DFT-PBEsol gives a 2D slab of AlSbSe2Te (keeping the SbScSe2Te lattice) (remark: doubtful) an ionization potential (IP) of 5.05 eV.
DFT-PBEsol predicts that BiFe2O6Sc [R3] (without spin polarization) has a mean density of states in a window of roughly ±0.2 eV centred on EF of 0.951 states/eV per atom.
PET-OMat-S (machine-learned potential) gives Al4Co2MoW [Pmm2] (+1% (001) biaxial strain, out-of-plane dimension fixed) (remark: not the ground state) a ΔE vs. the undeformed cell of 2.961 meV per atom and an average of the two in-plane principal stresses (tension taken as positive) of 3.322 GPa.
PBEsol+D3(BJ) gives Na2MgSe2 [Ibam] (+2.4% uniaxial strain along [001]) (remark: doubtful) a hole effective mass mh* harmonically averaged over directions of 0.555 mₑ.
DFT-PBEsol gives AsIn5N2P2 [I-4m2] an a of 3.944 Å, a c-axis lattice parameter of 27.58 Å, a volumetric mass density of 5.719 g/cm³, an average nearest-neighbor distance of 2.357 Å, a smallest first-neighbour distance of phosphorus of 2.502 Å and a longest P–neighbour distance in the first coordination sphere of 2.506 Å.
DFT-PBE gives fluorite titania [Fm-3m] a hole effective mass mh* harmonically averaged over directions of 0.571 mₑ. Measurements on TiO2 (anatase, I41/amd) find a hole mass of 0.8 m_e.
HSE06@PBE predicts that hexagonal cadmium selenide (+2% uniaxial deformation along [0001]) has a theoretical smallest direct gap of 1.370 eV. When unstrained CdSe (P63mc) is measured, the band gap is 1.8 eV (295 K).
DFT-PBEsol gives wurtzite MgS [P63mc] a theoretical smallest direct gap of 3.314 eV.
WC predicts that Ga3Pt2 [P-3m1] has a mean density of states in a window of roughly ±0.2 eV centred on EF of 0.230 states/eV per atom.
DFT-PBE gives LaMn4Sn2 [I4/mcm] an a of 8.093 Å and a c-axis lattice parameter of 7.820 Å.
DFT (r2SCAN) gives lithium cuprate (Li2CuO2) [Immm] (remark: without LO-TO splitting) a top zone-centre optical mode of 633 cm^-1.
DFT-PBE gives ordered Cd0.25Zn0.75 [Pmm2] (under uniaxial strain of +1.6% in the [010] direction, other dimensions fixed) a mean density of states in a window of roughly ±0.2 eV centred on EF of 0.282 states/eV per atom, an average vF of 10.87 10⁵ m/s, a ΔE vs. the undeformed cell of 1.499 meV per atom and an axial stress under uniaxial loading (tensile positive) of 2.050 GPa.
DFT (LDA) gives BrI2PbTl [P4/mmm] an average electron effective mass of 0.12 mₑ.
AM05 predicts that B11 AgZr [P4/nmm] has a mean density of states in a window of roughly ±0.2 eV centred on EF of 0.578 states/eV per atom and an average vF of 4.646 10⁵ m/s.
DFT (r2SCAN) gives Al2BiLaO6 [R32] an average electron effective mass of 0.34 mₑ.
AM05 predicts that Co3Fe4Pt [P4/mmm] has a mean atomic volume of 11.6 Å3/atom.
PBE+D3(BJ) gives BiSe4Ta [P-6m2] (ε_biax = -1.5% in the (0001) plane) a mean atomic volume of 23.6 Å3/atom.
DFT (LDA) gives Hf2O8TiZr [P-4m2] (ε_biax = +2.4% in the (001) plane) a mean atomic volume of 13.2 Å3/atom.
MACE-MPA-0 (machine-learned potential) predicts that BaO6SrZr2 [I-42m] (remark: without LO-TO splitting) has a top zone-centre optical mode of 745 cm^-1.
DFT-PBE predicts that ZrNbN2 [R-3m] (remark: doubtful: it includes the strain energy of another functional's geometry) has a total energy with respect to the P3m1-ordered phase of -11.96 meV per atom.
DFT-PBE predicts that AlFe3H [Pm-3m] (remark: doubtful: it includes the strain energy of another functional's geometry) has a ΔEf of -0.15 eV per atom.
DFT (r2SCAN) gives CuPt-ordered In2SbAs [R3m] (remark: doubtful) a mean density of states in a window of roughly ±0.2 eV centred on EF of 0.015 states/eV per atom.
DFT-PBE predicts that CuOsZr2 [P4/mmm] (under uniaxial strain of +1.6% in the [110] direction, other dimensions fixed) (remark: doubtful: the differences between the cells may be largely numerical noise or rounding) has a mean density of states in a window of roughly ±0.2 eV centred on EF of 0.820 states/eV per atom and an average vF of 3.205 10⁵ m/s.
DFT-PBEsol predicts that Co5Ru [C2/m] (ε_biax = -3% in the (100) plane) has an a of 13.04 Å, a cell length b of 2.418 Å, a c-axis lattice parameter of 4.194 Å, a volumetric mass density of 10.51 g/cm³, an average nearest-neighbor distance of 2.405 Å and a smallest first-neighbour distance of cobalt of 2.399 Å.
DFT (LDA) gives TiNbO4 [I41/a] (remark: doubtful: it includes the strain energy of another functional's geometry) a ΔEf of -3.08 eV per atom.
PET-OMat-S (machine-learned potential) gives Hf2NbSi4Ti [Pmmm] (+3.6% shear deformation between [010] and [001]) a ΔE vs. the undeformed cell of 1.027 meV per atom and a shear stress of 0.484 GPa.
DFT-PBEsol gives ordered Mg0.5Zn0.5O [R3m] (ε_biax = -1.5% in the (10-10) plane) a lowest ω_opt(Γ) (< 0 if imaginary) of 111.0 cm^-1.
MACE-MPA-0 (machine-learned potential) predicts that Cs2TaNbO6 [Fm-3m] has a ΔEf of -2.43 eV per atom.
B3PW91 predicts that CdPbS2 [Cm] has a theoretical smallest direct gap of 2.194 eV.
revPBE gives Bi2SrV [I4/mmm] (-1.5% (001) biaxial strain, out-of-plane dimension fixed) a mean density of states in a window of roughly ±0.2 eV centred on EF of 0.477 states/eV per atom, an electron spin polarization in an energy window around EF of 62.49 % and a maximum site-projected spin moment of 2.853 μB.
PBEsol+U predicts that Al3NO3 [R-3m] has a hole effective mass mh* harmonically averaged over directions of 1.002 mₑ.
r2SCAN+SOC gives Si2Th3 [P4/mbm] (ε_biax = -1% in the (100) plane) a theoretical E_gap of 0.00 eV.